fluorite-type CoSi2 (Fm-3m) by rVV10 => density of states within about 0.2 eV of the Fermi level 0.363 states/eV per atom, mean Fermi velocity 7.220 10⁵ m/s
TaWGeSi3 (P4mm), +0.8% biaxial strain in the (100) plane by HSE06 => volume 14.4 Å³ per atom
In6N3PAs2 (P31m) by r²SCAN => lattice constant a 6.713 Å, lattice constant c 6.491 Å, density 5.977 g/cm³, mean distance to the nearest neighbour 2.290 Å, shortest distance from N to its first shell of neighbours 2.169 Å, longest distance from N to its first shell of neighbours 2.310 Å
hexagonal Ge2Bi2Te5 by HSE06 => calculated smallest direct gap 1.089 eV
dititanium nitride (P-3m1), in the Hf2N lattice by HSE06 => lowest optical phonon at the zone centre (negative if imaginary) 190.2 cm⁻¹
BaMnAs (P4/nmm), in the BaMnP lattice by GGA-PBEsol => mean distance to the nearest neighbour 2.631 Å, mean distance from the As site to its 4 nearest neighbours 2.378 Å
Au2CuSbSe4 (I-42m), at a pressure of 1 GPa by GGA-PBEsol => volume 24.5 Å³ per atom
MgGeTe2 (R-3m) by LDA (remark: doubtful: it includes the strain energy of another functional's geometry) => formation energy -0.43 eV per atom